Compound & Space group & System & Theory & Result \\
\hline
rhombohedral KAg$_{2}$RhF$_{6}$ & R$\bar{3}$ & - & r2SCAN & static permittivity 6.3 \\
MnPd8 & I4/mmm & - & r2SCAN & net moment 0.75 μB per atom \\
tetragonal GdCuOSe & P4/nmm & uniaxial [100] strain of +2.25% & AM05+U & net moment 1.75 μB per atom \\
In8SnPb & C2/m & -2.4% biaxial strain in the (010) plane & PBEsol & volume 26.0 Å³ per atom \\